We ran DFT-r2SCAN on BeHg7SSe7 in P3m1 and found that its volumetric mass density is 7.525 g/cm³, its average nearest-neighbor distance is 2.563 angstrom, its unit-cell edge length a is 4.243 angstrom, its unit cell dimension c is 28.28 angstrom and its ⟨d⟩ from the Be site to its 4 NNs is 2.443 angstrom.
When Na₂SiS₃ in Cmc2₁, orthorhombic is calculated with MACE-MPA-0 (machine-learned potential), the VRH shear modulus G is 12.52 GPa, the Young's modulus (Voigt–Reuss–Hill average) is 32.97 GPa, the isotropic Poisson ratio (VRH) is 0.317, the longitudinal acoustic velocity (polycrystalline average) is 4.929 km/s, the polycrystalline transverse sound velocity is 2.553 km/s and the Debye temperature from elastic constants is 292.8 K.
We ran M08-HX on Ga2AlP3 in I-4m2 and found that its calculated band gap Eg is 4.02 eV.
When Na₂HgSiTe₄ in I4̄2m, tetragonal is calculated with DFT-HSE06, the volumetric mass density is 4.579 g/cm³, the average nearest-neighbor distance is 2.695 angstrom, the unit-cell edge length a is 6.248 angstrom, the unit cell dimension c is 14.59 angstrom and the average distance from the Te site to the atoms in its nearest-neighbour shell is 2.512 angstrom.
When In₃GaP₂Sb₂ in C2, monoclinic is calculated with DFT-HSE06, the calculated band gap Eg is 0.83 eV.
We ran DFT-r2SCAN on Hg₂AuCu in P4/mmm, tetragonal and found that its cell volume per atom is 18.1 Å3/atom.
When Pb₂LaNbO₆ in I4/m, tetragonal is calculated with DFT-PBEsol, the lowest ω_opt(Γ) (< 0 if imaginary) is -136.4 1/cm.
When TiIrPtAu in Pmmm, orthorhombic is calculated with DFT-HSE06, the cell volume per atom is 15.1 Å3/atom.
When Au₃NbSe₄ in P4̄3m, cubic is calculated with DFT-HSE06, the C44 is 14.11 GPa, the isotropic Poisson ratio (VRH) is 0.268, the longitudinal acoustic velocity (polycrystalline average) is 2.767 km/s, the polycrystalline transverse sound velocity is 1.558 km/s and the Debye temperature from elastic constants is 169.3 K.
We ran vdW-DF2 on Ni2GeO4 in Fd-3m (at 16 GPa) and found that its magnetic moment per atom is 0.57 Bohr magnetons per atom.
When Mg₂Cd₂HgTe₅ in Imm2, orthorhombic ((100) biaxial strain, ε = -1.6%) is calculated with MACE-MPA-0 (machine-learned potential), the cell volume per atom is 35.4 Å3/atom.
When BaZnCu₂P₂ in P3̄m1, trigonal is calculated with WC, the average DOS within approximately ±0.2 eV of the Fermi level is 0.123 states/eV per atom.